We ran DFT (r2SCAN) on a neutral Bi interstitial in Sr4Bi2O (P21/m) (28-atom cell, from the pure elements) and found that its defect formation enthalpy ΔH_f is 0.69 eV.
We ran DFT (PBEsol) on a neutral Sn_i center in tetragonal Sn3GeSi2 (I-4m2, #119) (30-atom supercell, elemental reference states) and found that its defect formation enthalpy ΔH_f is 2.50 eV.
When a neutral Zr_Pt center in cubic Zr6PtPd intermetallic (Pm-3, #200) (32-atom supercell, elemental reference states) is calculated with DFT (r2SCAN), the defect formation enthalpy ΔH_f is 3.31 eV.
When a neutral V_Fe center in tetragonal FePt4Ni3 intermetallic (I4/mmm, #139) (32-atom supercell, elemental reference states) is calculated with DFT (PBEsol), the defect formation enthalpy ΔH_f is 1.83 eV.
We ran PET-OMat-S (machine-learned potential) on a neutral Co_P center in cubic cobalt phosphoselenide (P2_13, #198) (48-atom supercell, elemental reference states) and found that its defect formation enthalpy ΔH_f is 2.82 eV.
When a neutral V_Pd center (9-fold site) in triclinic SrPd2Bi2 intermetallic (P-1, #2) (30-atom supercell, elemental reference states) is calculated with MACE-MPA-0 (machine-learned potential), the defect formation enthalpy ΔH_f is 0.78 eV.
When a neutral H_i center in tetragonal ytterbium silicide (YbSi3) (I4/mmm, #139) (64-atom cell, Yb-rich growth conditions) is calculated with r2SCAN+D3(BJ), the defect formation enthalpy ΔH_f is 0.89 eV.
We ran SCAN on a neutral Li-on-K antisite in KLiMgO2 (C2/m) (30-atom cell, from the pure elements) (remark: doubtful: it includes the strain energy of another functional's geometry) and found that its defect formation enthalpy ΔH_f is -0.06 eV.
We ran r2SCAN+rVV10 on a neutral N_i center in trigonal Y2RhGa6 intermetallic (P-3, #147) (27-atom supercell, elemental reference states) (remark: doubtful: it includes the strain energy of another functional's geometry) and found that its defect formation enthalpy ΔH_f is -0.20 eV.
We ran DFT (r2SCAN) on a neutral La_i center in trigonal LaCoPoO6 (P312, #149) (27-atom supercell, elemental reference states) (remark: doubtful) and found that its defect formation enthalpy ΔH_f is -3.07 eV.
When a neutral Va_Zr center in cubic ZrV4Mo intermetallic (F-43m, #216) (24-atom supercell, elemental reference states) is calculated with MACE-MPA-0 (machine-learned potential), the defect formation enthalpy ΔH_f is 3.97 eV.
We ran hybrid DFT (HSE06) on a neutral Sc_Ga center (next to 2 Co, 7 Ga and 2 Sc) in tetragonal Sc2CoNiGa10 intermetallic (P4/mmm, #123) (28-atom supercell, elemental reference states) (remark: doubtful: it includes the strain energy of another functional's geometry) and found that its defect formation enthalpy ΔH_f is 0.05 eV.
When a neutral Li_i center in orthorhombic SiGe (Pmmn, #59) (32-atom cell, Ge-rich growth conditions) is calculated with vdW-DF-C09 (remark: doubtful: it includes the strain energy of another functional's geometry), the defect formation enthalpy ΔH_f is 0.16 eV.
When a neutral V_Cu center (site 1 of 2) in hexagonal AuCu6In intermetallic (P-6m2, #187) (24-atom supercell, elemental reference states) is calculated with PET-MAD-S 1.6 (machine-learned potential), the defect formation enthalpy ΔH_f is 0.65 eV.
We ran vdW-DF2 on a neutral V_As center (next to 4 Al) in trigonal InAl3P2As2 (P3m1, #156) (32-atom supercell, elemental reference states) and found that its defect formation enthalpy ΔH_f is 3.71 eV.
We ran DFT (PBEsol) on a neutral La_Cu center (4-fold site) in tetragonal La2AgCu3Al4 intermetallic (P-4m2, #115) (30-atom supercell, elemental reference states) and found that its defect formation enthalpy ΔH_f is 1.07 eV.
We ran WC on a neutral As_Sn center in tetragonal tin monoarsenide (I4mm, #107) (32-atom cell, Sn-rich growth conditions) (remark: doubtful: it includes the strain energy of another functional's geometry) and found that its defect formation enthalpy ΔH_f is 0.75 eV.
When a neutral V_Pt center in tetragonal Co3Pt intermetallic (I4/mmm, #139) (32-atom cell, Co-rich growth conditions) is calculated with DFT (r2SCAN), the defect formation enthalpy ΔH_f is 1.80 eV.
When a neutral V_Al center (site 1 of 3) in monoclinic Ga4Al3As6Sb (Cm, #8) (56-atom supercell, elemental reference states) is calculated with mBEEF (remark: doubtful: it includes the strain energy of another functional's geometry), the defect formation enthalpy ΔH_f is 3.65 eV.
We ran WC on a neutral Se_B center in tetragonal BPSe4 (I-4, #82) (30-atom supercell, elemental reference states) (remark: doubtful: it includes the strain energy of another functional's geometry) and found that its defect formation enthalpy ΔH_f is 2.25 eV.
We ran DFT (PBEsol) on a neutral Ge_Si center (next to 4 Ge) in monoclinic Ge3Si2 (C2/c, #15) (50-atom cell, Ge-rich growth conditions) and found that its defect formation enthalpy ΔH_f is 0.01 eV.
We ran SevenNet-0 (machine-learned potential) on a neutral V_Mg center in orthorhombic calcium magnesium oxide (Ca3MgO4) (Pmmm, #47) (32-atom supercell, elemental reference states) and found that its defect formation enthalpy ΔH_f is 6.63 eV.
We ran hybrid DFT (HSE06) on a neutral V_Hf center in tetragonal hafnium copper silicide (Hf4CuSi) (P4/mcc, #124) (24-atom supercell, elemental reference states) (remark: doubtful: it includes the strain energy of another functional's geometry) and found that its defect formation enthalpy ΔH_f is 3.28 eV.
We ran optPBE-vdW on a neutral Cd_i center in orthorhombic cesium cadmium zinc arsenide (CsCdZn3As3) (Pmm2, #25) (32-atom supercell, elemental reference states) (remark: doubtful: it includes the strain energy of another functional's geometry) and found that its defect formation enthalpy ΔH_f is 2.31 eV.
We ran vdW-DF-C09 on a neutral Ta_Si center (site 2 of 2) in tetragonal LaSi2TaO8 (I-4, #82) (24-atom supercell, elemental reference states) (remark: doubtful: it includes the strain energy of another functional's geometry) and found that its defect formation enthalpy ΔH_f is 1.16 eV.
We ran optB88-vdW on a neutral V_Se center (site 2 of 4) in a sheet of Hf2TiSe4Te2 (27-atom supercell, elemental reference states) (remark: doubtful: it includes the strain energy of another functional's geometry) and found that its defect formation enthalpy ΔH_f is 2.94 eV.
We ran PET-OMat-S (machine-learned potential) on a neutral V_Al center in hexagonal YCu3Al2 intermetallic (P6/mmm, #191) (54-atom supercell, elemental reference states) and found that its defect formation enthalpy ΔH_f is 1.55 eV.
We ran DFT (PBEsol) on a neutral Ba_i center in orthorhombic barium lead hafnium oxide (BaPbHf2O6) (Amm2, #38) (30-atom supercell, elemental reference states) (remark: doubtful: two programs disagree under PBEsol) and found that its defect formation enthalpy ΔH_f is 1.78 eV.
We ran hybrid DFT (HSE06) on a neutral V_I center in a sheet of cadmium(II) iodide (36-atom cell, I-rich growth conditions) (remark: doubtful: it includes the strain energy of another functional's geometry) and found that its defect formation enthalpy ΔH_f is 2.87 eV.
When a neutral B_i center in trigonal Rh2Pd intermetallic (P-3m1, #164) (27-atom cell, Pd-rich growth conditions) is calculated with r2SCAN+SOC (remark: doubtful: it includes the strain energy of another functional's geometry), the defect formation enthalpy ΔH_f is -0.43 eV.
When a neutral Pt_Ga center (site 2 of 3) in tetragonal Sr2Rh3PtGa4 intermetallic (P-4m2, #115) (30-atom supercell, elemental reference states) is calculated with DFT (PBEsol), the defect formation enthalpy ΔH_f is 0.94 eV.
We ran DFT (PBEsol) on a neutral H interstitial in GeSi13 (C2) (56-atom cell, Ge-rich) and found that its defect formation enthalpy ΔH_f is 1.33 eV.